Calculated properties

We ran PET-OMat-S (machine-learned potential) on Sn$_3$Au$_3$CuAg [P3m1, trigonal] and found that its bulk modulus B$_0$ is 74 GPa. We ran r²SCAN on Al$_3$MgSr [I$\bar{4}$m2, tetragonal] and found that its bulk modulus B$_0$ is 52 GPa. We ran PET-OMat-S (machine-learned potential) on Pb$_6$SSe$_4$Te [P3m1, trigonal] and found that its bulk modulus B$_0$ is 43 GPa. When TlSc$_3$ [Pm$\bar{3}$m, cubic] is calculated with vdW-DF-cx, the bulk modulus B$_0$ is 67 GPa. We ran r²SCAN on HfMoSi2C4 [P3m1] and found that its bulk modulus B$_0$ is 195 GPa. When AlIr$_6$Sc$_5$ [Immm, orthorhombic] is calculated with PBEsol, the bulk modulus B$_0$ is 193 GPa. When MgPb$_3$Se$_4$ [I4/mmm, tetragonal] is calculated with PBEsol, the bulk modulus B$_0$ is 55 GPa. When PtRhScLi [F$\bar{4}$3m, cubic] (same cell size and shape as MgScRhPt) is calculated with r²SCAN, the bulk modulus B$_0$ is 94 GPa. We ran PET-OMat-S (machine-learned potential) on Pt$_5$Yb [P6/mmm, hexagonal] and found that its bulk modulus B$_0$ is 188 GPa. We ran PET-OMat-S (machine-learned potential) on ordered Mg$_{0.6}$Zn$_{0.4}$Se$_{0.2}$Te$_{0.1}$S$_{0.7}$ [Pm, monoclinic] and found that its bulk modulus B$_0$ is 52 GPa. We ran PBEsol on BiPbRb [P6$_3$mc, hexagonal] and found that its bulk modulus B$_0$ is 19 GPa. We ran PBEsol on ordered MnSe$_{0.2}$Te$_{0.8}$ [I$\bar{4}$m2, tetragonal] (same cell size and shape as Cd$_5$SeTe$_4$) and found that its bulk modulus B$_0$ is 27 GPa.